First-principles data

Task: estimate the r²SCAN+rVV10 result for hexagonal B2C6Ca (P6/mmm).
Answer: volume 11 Å³/atom

Task: estimate the HSE06 result for rhombohedral CsScSe2 (R-3m).
Answer: calculated least direct gap 2.92 eV

Q: What does r²SCAN+rVV10, for the best-conducting or the mean polarisation give for SrCaInN (Cmcm) (remark: above a zero of ε1 at 0.31 eV that is too damped to count)?
A: The energy of the lowest plasmon for the best-conducting or the mean polarisation is 10.85 eV.

Task: estimate the r²SCAN+U result for tetragonal F6Li3U (P4mm) (remark: the magnetic order is undecided).
Answer: largest atomic moment 2.49 μB, magnetisation 0.29 T and lead of parallel spins over the best other order 0.0 meV per magnetic atom